Simulation summary

formula	space group	system	functional	average surface stress (fxx + fyy)/2 (positive in tension) [N/m]
(10-14) Zr2NiP2 surface	No. 194	outermost layer P, subsurface Zr	r²SCAN	1.7
(001) Ba2RhO4 surface	No. 139	outermost layer O, subsurface Ba	r²SCAN	1.2
ZrNbC2	R-3m	(0001) surface, ending in half a plane of Zr over C	r²SCAN	1.7
(0001) BaLaPd4Sn2 surface	No. 187	outermost layer half a plane of Ba, subsurface Pd	r²SCAN	0.3